Computed values

compound; space group; method; lowest zone-center optical phonon frequency (negative if imaginary) [cm-1]
CaScSeS; R3m; SevenNet-0 (machine-learned potential); 139.4
AlSc2CSn; P4/mmm; PET-OMAD-S (machine-learned potential); 117.0